Simulation summary

formula  symmetry  functional  mixing energy relative to BAs and AlAs in the F-43m structure [meV/atom]
AlB3As4  P-43m  GGA-PBEsol  213.6